Computed values

OH-terminated amorphous HfO$_{2}$ (6.7 OH nm⁻²), dichlorobis(cyclopentadienyl)hafnium adsorbed on a full inhibitor layer of acetylacetone (enol) (bound by Hacac + OH* → C5H7O2* + H2O; 3.3 per nm²), less one molecule per cell,, 1.19 nm² supercell by transition-state theory on optB88-vdW//r2SCAN+rVV10 (remark: not checked against measurements; one patch of a glass that a learned potential made; with estimated vibrations) => Arrhenius activation energy of molecular desorption (250 °C) 0.73 eV, log10 of the rate constant of molecular desorption in s⁻¹ (150 °C) 8.9, log10 of the rate constant of molecular desorption in s⁻¹ (250 °C) 10.6, log10 of the rate constant of molecular desorption in s⁻¹ (350 °C) 11.7
reaction cod* → cyclo[CH2CH2CHCHCH2CHCHCH]* + H* on Rh(211), cod: 1,5-cyclooctadiene by harmonic transition-state theory on optB88-vdW//rev-vdW-DF2 (remark: the same calculation in rev-vdW-DF2 missed its lab check on barriers) => log10 of the forward rate constant in s⁻¹ (200 °C) 9.2, log10 of the forward rate constant in s⁻¹ (300 °C) 9.8, log10 of the forward rate constant in s⁻¹ (400 °C) 10.2, log10 of the backward rate constant in s⁻¹ (300 °C, per site at unit coverages) 5.8, log10 of the reaction probability per collision from the gas (300 °C) 0.0
gas-phase dissociative electron attachment e⁻ + MoCl3(NEtMe) → MoCl2(NEtMe)⁻ + Cl by r2SCAN-D4//ωB97X-D3(BJ) (remark: not checked against measurements) => thermochemical threshold energy at 0 K 2.44 eV
antipolar orthorhombic (Pbca) HfO2 with Zr on 25% of the cation sites, with the dopants filling adjacent cation planes in turn, normal to the polar phase's a axis, stress-free, Hf24Zr8O64 cell by HSE06 on r2SCAN+rVV10 geometries (remark: not checked against measurements) => energy relative to the polar Pca21 phase -11.9 meV per formula unit